Calculated properties

1. (11-20) PbTe surface [P63/mmc, #194], slab thickness = 9.0 Å: r2SCAN electron affinity 3.79 eV; vs lab value: PbTe (phase not stated): electron affinity 4.6 eV (77 K)
2. BaAu12 [C2/m, #12], Cd on the Au site (CdAu) (site 2 of 3), substituted fraction x = 1/24: PBEsol DOS within ~0.4 eV of EF 0.256 states/eV per atom
3. CaLa2Ni2 [Cmmm]: PET-OMat-S (machine-learned potential) formation enthalpy -0.26 eV per atom
4. Mg2OS [I-42d]: PBEsol atomic volume 16.3 Å^3/atom
5. (100) GaAl2PSb2 surface [Imm2, #44], slab thickness = 10.5 Å: MS1 (remark: doubtful: it includes the strain energy of another functional's geometry) surface energy σ 0.63 J/m²
6. ZrMo4 [I4/m], (100) surface, 10.7 Å film: HSEsol work function 4.39 eV
7. SrZn3Ga2 [P6/mmm, #191], neutral Zn vacancy defect (VZn), cell size N_atoms = 36: r²SCAN+SOC DOS within ~0.4 eV of EF 0.312 states/eV per atom
8. Cu2HfP2 [C2/m]: PBEsol DOS within ~0.4 eV of EF 0.158 states/eV per atom
9. Zn2CuAg [Imma]: PBEsol incompressibility 121 GPa
10. (100) CaMgPt2Al surface [I-4m2, #119], slab thickness = 6.1 Å: r2SCAN surface energy σ 1.14 J/m²
11. CsCaN3O6 [R3, #146], Rb on the Cs site (RbCs), substituted fraction x = 1/4: HSE06 calculated largest eigenvalue gap in the neighborhood of the Fermi level 4.736 eV, calculated occupied-unoccupied gap 4.736 eV
12. La4PdSeSO [P-1, #2]: r2SCAN (remark: doubtful: it includes the strain energy of another functional's geometry) formation enthalpy -2.00 eV per atom
13. MgPt2Ga [P63/mmc], neutral Mg-on-Ga antisite, 32-atom cell, from the pure elements: OFR2 (remark: doubtful: it includes the strain energy of another functional's geometry) formation enthalpy 0.15 eV
14. SnSiGe2 [P3m1], Sb substituting for Sn (site 1 of 4), 1 in 12: HSE06 calculated occupied-unoccupied gap 0.000 eV
15. Cu2HgSiSe4 [I-42m, #121], neutral Hg vacancy defect (VHg), cell size N_atoms = 32: r2SCAN calculated largest eigenvalue gap in the neighborhood of the Fermi level 0.463 eV, calculated occupied-unoccupied gap 0.000 eV
16. (100) FeRhNi2 surface [I4/mmm, #139], slab thickness = 5.3 Å: HSE06 magnetic moment per atom 1.52 μB per atom